{"compound": "trigonal hafnium zirconium nitride (HfZrN₂)", "space_group": "P3m1, no. 156", "method": "r2SCAN", "remark": "doubtful: it includes the strain energy of another functional's geometry", "energy per atom referenced to the P-3m1 atomic arrangement [meV atom⁻¹]": -5.921}
{"compound": "hexagonal CN₂Ta₃", "space_group": "P-6m2, no. 187", "method": "MACE-MPA-0 (machine-learned potential)", "energy per atom referenced to the P-3m1 atomic arrangement [meV atom⁻¹]": -12.32}
{"compound": "Zr4Al2CN", "space_group": "P-31m", "method": "WC", "remark": "doubtful: it includes the strain energy of another functional's geometry", "energy per atom referenced to the P-3m1 atomic arrangement [meV atom⁻¹]": -17.71}
{"compound": "monoclinic calcium magnesium chloride (CaMgCl₄)", "space_group": "C2/m, no. 12", "system": "C2/m atomic arrangement with 50% mixed pairs", "method": "SevenNet-0 (machine-learned potential)", "remark": "doubtful: it includes the strain energy of another functional's geometry", "energy per atom referenced to the P-3m1 atomic arrangement [meV atom⁻¹]": -11.80}
{"compound": "trigonal copper scandium gallium oxide (Cu₂ScGaO₄)", "space_group": "P-31m, no. 162", "method": "revPBE", "remark": "doubtful: it includes the strain energy of another functional's geometry", "energy per atom referenced to the P-3m1 atomic arrangement [meV atom⁻¹]": 5.450}
{"compound": "hexagonal tungsten molybdenum telluride (WMoTe₄)", "space_group": "P-6m2, no. 187", "method": "LDA", "remark": "doubtful: it includes the strain energy of another functional's geometry", "energy per atom referenced to the P-3m1 atomic arrangement [meV atom⁻¹]": -0.124}
{"compound": "hexagonal hafnium niobium aluminum carbide (HfNbAlC)", "space_group": "P6₃mc, no. 186", "method": "PBE", "remark": "doubtful", "energy per atom referenced to the P-3m1 atomic arrangement [meV atom⁻¹]": -21.03}
{"compound": "monoclinic hafnium niobium sulfide (HfNb₃S₈)", "space_group": "P2/m, no. 10", "method": "PET-MAD-S 1.6 (machine-learned potential)", "remark": "doubtful: it includes the strain energy of another functional's geometry", "energy per atom referenced to the P-3m1 atomic arrangement [meV atom⁻¹]": -0.905}